Calculated properties

According to r2SCAN+rVV10, FeNi6(10-11) (R-3) (12.3 Å slab) has a surface energy of 2.98 J/m2.
At the PET-OMat-S (machine-learned potential) level, the (110) surface of MgYAu2 (P4/mmm) (7.2 Å film) shows a surface energy of 0.74 J/m2.
According to optPBE-vdW, InAl3AsSb3(010) (Cm) (4.3 Å slab) (remark: doubtful: it includes the strain energy of another functional's geometry) has a surface energy of 0.50 J/m2.
At the r2SCAN meta-GGA level, Ca3Ag2F8(100) (P2/m) (20.0 Å slab) shows a surface energy of 0.34 J/m2.
At the HSE06 hybrid DFT level, La3Ir2PtSn3(10-10) (P-62m) (19.4 Å slab) (remark: doubtful: it includes the strain energy of another functional's geometry) shows a surface energy of 1.13 J/m2.
According to GGA-PBEsol, dimolybdenum nitride(100) (Pmmn) (5.7 Å slab) has a surface energy of 2.82 J/m2.
At the BEEF-vdW level, the (100) surface of Cu2GaAsSe4 (I-42m) (5.7 Å film) (remark: doubtful: it includes the strain energy of another functional's geometry) shows a surface energy of 0.42 J/m2.
According to r2SCAN+D3(BJ)-ATM+SOC, the (100) surface of ThIrSi3 (I4mm) (6.4 Å film) has a surface energy of 1.61 J/m2.